DFT results

r2SCAN+rVV10 run on shorted capacitor of tetragonal (P42/nmc) HfO2 (100) between RuAl(110) electrodes, 8 cation planes thick, clamped to the polar phase's lattice, pseudocubic indices, fourfold axis in the plane along the polar phase's long axis, CsCl-type RuAl strained to fit the film, abrupt single-domain model, at the narrower of its two interfaces (remark: not checked against measurements; the film's middle turned polar; the film reconstructed here) finished: interfacial Hf–Ru contact density (Hf in the film, Ru in the electrode) = 14.0 per nm², length of the shortest contact between hafnium in the film and ruthenium in the electrode = 2.76 angstrom, mean interfacial bond length between film Hf and electrode Ru = 3.11 angstrom, interfacial Hf–Al contact density (Hf in the film, Al in the electrode) = 12.7 per nm², length of the shortest contact between hafnium in the film and aluminum in the electrode = 2.92 angstrom, mean interfacial bond length between film Hf and electrode Al = 3.14 angstrom